Simulation summary

At the r²SCAN+rVV10 level, LiBeN [P2₁/c, No. 14] shows a bulk modulus of 101 GPa.
According to r2SCAN, VMnSi₄ [P4/mmm, No. 123] (treated as non-magnetic) has a bulk modulus of 201 GPa.